Calculated properties

Si₇C (No. 12), under biaxial strain of +0.75% in the (001) plane; PBEsol; V/N: 17.4 A^3/atom
In₂PSb (No. 115); PET-OMAD-S (machine-learned potential) (remark: without LO-TO splitting); highest phonon wavenumber at q = 0 (without LO–TO splitting): 281 cm⁻¹
ZnAuMn₂ (No. 123), -2.25% uniaxial strain parallel to [001]; PBE; mean transverse normal strain: 1.011 %
CoFeLa₂Si₂ (No. 115); r2SCAN; density of states within about 0.2 eV of the Fermi energy: 0.498 states/eV per atom
Ga₃InSe₃S (No. 156), under 1.5 GPa; rev-vdW-DF2; effective mass of electrons: 0.09 m₀
Sn₂Pd₃Ni₃ (No. 25); optB88-vdW; density of states within about 0.2 eV of the Fermi energy: 0.606 states/eV per atom
SbTe₃ (No. 160), under 2 GPa; PBE+D3; V/N: 30.5 A^3/atom
NiCoO₂ (No. 10), under biaxial strain of +1.6% in the (100) plane; AM05; net magnetic moment μ: 0.00 μ_B/atom
BaCaO₄ (No. 14); PBEsol+D3; effective mass of electrons: 0.80 m₀
Ti₂Si₃C₅ (No. 156), under 8 GPa; PBE; effective mass of electrons: 0.68 m₀
AlB₂N₂Sb (No. 8); PBEsol; calculated VBM–CBM gap: 0.00 eV
CuCo (No. 166); MACE-MPA-0 (machine-learned potential); compression modulus: 175 GPa